{"formula": "beta-CSi", "case": "Ge at the Si position, neutral, defect concentration 1 × 10²⁰ cm⁻³", "xc": "PBEsol (partly with r²SCAN force constants) + T-matrix and Boltzmann transport", "remark": "the same calculation in r2SCAN missed its lab check; may not be converged in the phonon mesh", "thermal conductivity (lattice part, 200 K) [W/(m·K)]": 365, "thermal conductivity (lattice part, 400 K) [W/(m·K)]": 186, "thermal conductivity (lattice part, 600 K) [W/(m·K)]": 128}
{"formula": "alpha-quartz SiO2", "sg": "P3221", "case": "Pd migration by the interstitial mechanism, path: the lowest for long-range travel along one line, charge 0", "xc": "PBEsol", "remark": "not checked against measurements", "diffusion energy barrier [eV]": 0.11}
{"formula": "the gas-phase reaction Ti(OMe)4(NH2Me) → Ti(OMe)4 + MeNH2", "xc": "a collision-limit estimate on CCSD(T)//PBE0-D3(BJ)", "remark": "not checked against measurements", "log10 of an upper bound on the high-pressure rate constant in s⁻¹ at 200 °C": 11.6, "log10 of an upper bound on the high-pressure rate constant in s⁻¹ at 300 °C": 12.8}
{"formula": "CH3⁻ formation from C2H5F by gas-phase DEA with loss of neutral CH2F", "case": "parent molecule: fluoroethane", "xc": "CCSD(T)//ωB97X-D3(BJ)", "remark": "not checked against measurements", "thermochemical threshold at 0 K [eV]": 3.85}
{"formula": "electron-impact fragmentation of BrNO gas into the cation NO⁺ and the atomic anion Br⁻", "xc": "PBE0-D3(BJ)//ωB97X-D3(BJ)", "remark": "not checked against measurements", "thermochemical threshold at 0 K [eV]": 7.55}
{"formula": "MgO", "sg": "Fm-3m", "case": "Rh on Mg's site, charge +1", "xc": "PBEsol", "Rh self-force constant (same in all directions) [eV/Å²]": 31.6}
{"formula": "aqueous reaction Si(CH3)3(OSi(OH)3) + H3PO4 → Si(CH3)3(OP(O)(OH)2) + Si(OH)4", "case": "pure water as a continuum only, non-dissociated solutes at 1 mol/L", "xc": "ωB97M-V/C-PCM//B3LYP-D4", "remark": "checked against only a few measurements", "change in Gibbs energy on reaction at 25 °C [kJ mol⁻¹]": -1.3}
{"formula": "O interstitial in amorphous Ga-Zn-O (Ga:Zn = 1:5)", "case": "at a site where it rests at charge 0 as a peroxide ion, with O bonded to Zn at 2.01 Å, Zn at 2.05 Å, Zn at 2.08 Å, and O bonded to Zn at 2.00 Å, Zn at 2.14 Å, Fermi level at the conduction band minimum, against ½O2", "xc": "HSE06 (relaxed in HSE06)", "remark": "a learned potential made the glass; not checked against measurements, and a related check on crystals missed; one site in one model; includes a lasting rearrangement of the glass", "formation energy at charge -2 [eV]": -1.58}
{"formula": "gas-phase dissociation TiCpF⁻ → TiF⁻ + Cp", "xc": "ωB97M-V//ωB97X-D3(BJ)", "remark": "not checked against measurements; a ground state's spin is unsure", "dissociation energy at 0 K [eV]": 3.71}
{"formula": "the gas-phase ion-pair formation e⁻ + ZnMe(OAc) → ZnMe⁺ + OAc⁻ + e⁻", "xc": "r²SCAN-D4//ωB97X-D3(BJ)", "remark": "not checked against measurements", "thermochemical threshold at 0 K [eV]": 8.77}
{"formula": "O-vacancy defect in a-In-Ga-Zn-O of metal composition In:Ga:Zn = 2:3:1 (atomic)", "case": "N = 174 atoms, sample 3", "xc": "HSE06 + transition-state theory with r²SCAN prefactors", "remark": "a learned potential made the glass; not checked against measurements", "Arrhenius activation energy of the defect diffusivity (q = +2, 100–400 °C) [eV]": 1.32, "common logarithm of the pre-exponential diffusion constant D₀ in cm² s⁻¹, charge state +2, 100 to 400 °C": -2.8}
{"formula": "Al2SiO5 glass", "case": "one N2 molecule, diffusion bottleneck of a single cell, in an Al4Si2O6 ring, centered 1.95 Å from the closest atom of the guest-free glass, closest contact d(N–O) = 2.46 Å", "xc": "rev-vdW-DF2 on r²SCAN+rVV10 geometries", "remark": "not checked against measurements; a learned potential made the glass; bonds of the glass change", "bottleneck energy of the easiest permeation path through the glass, relative to the permeant in vacuum [eV]": 2.42, "migration barrier from the lowest-energy site to the highest saddle point on the most favorable path through the glass [eV]": 2.20}
{"formula": "In-Ga-Zn oxide (amorphous, 2:1:1 metal atomic ratio)", "case": "O atom (bonded to 1 In, 1 Ga and 1 Zn at 1.83 to 2.07 Å), defect-free quenched configuration #6", "xc": "LAK on r²SCAN geometries", "remark": "such values missed their lab check; a learned potential made the glass", "¹⁷O quadrupole coupling C_Q (eQV_zz/h) [MHz]": 3.93}
{"formula": "(001) silicon with HfO2 over an interlayer of SiO2", "case": "O atom (bonded to 2 Si at 1.61 to 1.64 Å with an angle of 140°; 3.5 Å from the defect's centre; 0.8 Å into the amorphous SiO2 from the Si/SiO2 interface at the channel's lower face) at a Si dangling bond (backed by three Si) (charge 0; spin moment 1 μB; 0.7 Å into the Si from the Si/SiO2 interface at the channel's lower face) in a stack", "xc": "HSE06 ΔSCF", "remark": "atoms' shifts narrowly missed their lab check; one small model of the interface; the mean of any spin-split line", "O 1s core-level shift relative to the mean binding energy inside the defect-free amorphous SiO2 on the channel's upper face [eV]": -0.78}
{"formula": "WCl5 adsorbed on the Mo(110)(2×1)-O surface with O in threefold hollows at 1/2 ML", "case": "coverage 0.89 per nm², reacted: split into WCl4 (on Mo and O) and Cl (on Mo), 1 W-Cl bond opened", "xc": "vdW-DF2", "remark": "not checked against measurements; other products may be lower", "E_ads for reactive adsorption from the gas phase (negative if exothermic) [eV]": -2.21}
{"formula": "one Ga atom on free-standing monolayer 1H-MoS2 with a 21.8° tilt boundary of pentagons and heptagons, with S-S bonds", "case": "where it lands, in a periodic sheet of 120 atoms", "xc": "HSE06+rVV10 on r²SCAN+rVV10 geometries", "remark": "the cell has a second, opposite boundary; the spin state depends on the k-mesh", "top filled electronic level, measured from the vacuum level on the side where the atom sits [eV]": -5.61, "energy of the lowest unoccupied state referenced to the atom-side vacuum level [eV]": -5.22}
{"formula": "gaseous FeCp⁻", "case": "quintet, anion of: (cyclopentadienyl)iron", "xc": "ωB97X-D3(BJ)", "vibrational zero-point energy [eV]": 2.221}
{"formula": "Ru + Bi system (two neutral atoms in free space)", "case": "lowest-energy electronic solution found, vs. two non-interacting atoms", "xc": "scalar-relativistic r²SCAN", "remark": "not checked against measurements", "pair potential V(r) at r = 0.9 Å [eV]": 489.6, "pair potential V(r) at r = 1 Å [eV]": 311.8, "pair potential V(r) at r = 1.1 Å [eV]": 203.0}
{"formula": "vacant O site near the boundary between non-crystalline HfO2 and non-crystalline In2O3", "case": "within non-crystalline In2O3, 0.6 Å from interface no. 1", "xc": "HSE06", "remark": "one site in one model; a metastable level; the glass itself may hold the carrier; this method missed its lab check", "ε(+1/0) − E_VBM, a-In2O3 [eV]": 1.89}
{"formula": "(31-40) 180° domain wall in wurtzite ZnS", "case": "stepped IDB* (a kink each 3½ cells), propagating through movement of those kinks, under -2% c-plane biaxial strain", "xc": "LDA on r²SCAN+rVV10 geometries", "remark": "not checked against measurements", "DW energy [mJ/m²]": 233, "barrier to domain-wall propagation by one step, whole wall moving together [mJ/m²]": 84.3}
{"formula": "HCN on unpassivated, bare Cu(111)", "case": "non-dissociative adsorption, θ = 1.14 nm⁻²", "xc": "r²SCAN+rVV10", "remark": "this method missed its lab check", "adsorption energy E_ads (negative = exothermic) [eV]": -0.66}
{"formula": "Sc/P co-doped tetragonal Hf0.5Zr0.5O2 (P42/nmc) with 3.12% Sc and 3.12% P on the cation sites", "case": "zero pressure, one Hf15Zr15ScPO64 SQS", "xc": "PBEsol", "remark": "the same calculation in r2SCAN+rVV10 missed its lab check; functionals disagree widely", "tr(ε^S)/3 (static, relative)": 52.3, "smallest principal value of εr^S (static)": 24.0, "intermediate principal component of the static permittivity tensor (clamped)": 61.3, "largest principal static dielectric constant at fixed strain": 71.7}
{"formula": "e + RuCl2(CO) → CO + RuCl2+ + 2e (dissociative ionization, gas phase)", "xc": "r²SCAN-D4//ωB97X-D3(BJ)", "remark": "not checked against measurements", "thermochemical threshold at 0 K [eV]": 11.13}
{"formula": "In-Ga-Zn oxide (amorphous, 4:2:3 metal atomic ratio)", "case": "Ga atom (bonded to 4 O; 3.96 Å from the defect) at interstitial H (charge +1; as a hydroxyl; nearest metals Zn at 2.5 Å, Zn at 2.7 Å, Zn at 2.8 Å, In at 2.9 Å and Ga at 3.6 Å)", "xc": "r2SCAN", "remark": "such values missed their lab check; a learned potential made the glass", "C_Q (e²qQ/h) of ⁷¹Ga [MHz]": -19.6, "asymmetry ηQ of the quadrupole coupling tensor": 0.17}
{"formula": "gas-phase reaction SiF3(NHEt) → SiHF3 + HN=CHMe", "xc": "transition-state theory on r²SCAN-D4//PBE0-D3(BJ)", "remark": "not checked against measurements", "log10(k∞/s⁻¹) at 200 °C": -19.1, "log10(k∞/s⁻¹) at 300 °C": -13.5, "log10(k∞/s⁻¹) at 400 °C": -9.6}
{"formula": "amorphous Si3N4 film surface with NH2 and NH site densities of 4.3 and 4.3 nm⁻², respectively", "case": "reaction WF6 → WF5* + F* at a full inhibitor layer of acetic acid (bound by AcOH + NH2* → C2H3O2* + NH3; 4.3 per nm²), less one molecule per cell,, 1.16 nm² supercell, gas pressure 10 Pa", "xc": "transition-state theory on rev-vdW-DF2//r²SCAN+rVV10", "remark": "not checked against measurements; its edge-sharing tetrahedra may be unusually reactive; one patch of a glass that a learned potential made; the slab has a lower form; with estimated vibrations", "Arrhenius activation energy at 400 °C, relative to the adsorbed state [eV]": 0.69, "log10 of the rate constant from the adsorbed state in s⁻¹ at 400 °C": 7.6, "log10 of the back-reaction rate constant in s⁻¹ at 400 °C": 4.7, "log10 of the site-normalized forward reaction rate in s⁻¹ at 400 °C, treating the reaction as irreversible": -2.3}
{"formula": "gas-phase reaction Ni(CO)3(PMe3) → Ni(CO)2(PMe3) + CO", "xc": "r²SCAN-D4//PBE0-D3(BJ)", "remark": "this method missed its lab check", "bond dissociation energy at 298 K (as an enthalpy) [kJ mol⁻¹]": 157.1}
{"formula": "Nb_Mo in free-standing monolayer 2H-MoTe2", "xc": "r²SCAN+rVV10", "remark": "not checked against measurements", "E_f(q=0), references bcc Nb and bcc Mo [eV]": -0.55}
{"formula": "zirconium silicide ZrSi2", "sg": "No. 63", "case": "Ti at the Zr position", "xc": "r2SCAN", "defect relaxation volume (216-site supercell) [Å³]": -6.4, "shortest defect–Si distance [Å]": 2.67, "Bader charge of the Ti defect atom [e]": 1.32}
{"formula": "(La, Al) co-substituted perovskite SrTiO3 (6 La on Sr sites and 6 Al on Ti sites per 8 formula units)", "case": "one quasi-random cell, stress-free, space group Ama2", "xc": "PBEsol", "remark": "not checked against measurements", "softest optical mode frequency at Γ (40 atoms per cell, LO-TO splitting not included) [cm^-1]": 56, "highest long-wavelength optical phonon frequency (40-atom cell, no longitudinal-transverse splitting) [cm^-1]": 797}
{"formula": "indium zinc oxide (amorphous, 2 In per 1 Zn)", "case": "O atom (bonded to 2 In and 2 Zn; 3.51 Å from the defect) at interstitial H (charge +1; as a hydroxyl; nearest metals Zn at 2.4 Å, In at 2.7 Å, In at 2.7 Å, Zn at 2.8 Å and In at 2.9 Å)", "xc": "HSE06 on r²SCAN geometries", "remark": "such values missed their lab check; a learned potential made the glass; includes a lasting rearrangement of the glass; the sign means little, as η is near 1", "¹⁷O quadrupole coupling C_Q (eQV_zz/h) [MHz]": 3.34}
{"formula": "the gas-phase reaction Si2Cl6 + HF → SiFCl3 + SiHCl3", "xc": "PBE0-D3(BJ)", "size of the imaginary frequency along the reaction coordinate at the transition state [cm^-1]": 1103, "interatomic distance between fluorine and hydrogen in the transition state, for the bond that breaks [Å]": 1.162, "breaking Si-Si bond length in the transition state [Å]": 2.717, "TS Si-H bond distance (bond being made) [Å]": 1.806, "TS Si-F bond distance (bond being made) [Å]": 1.881}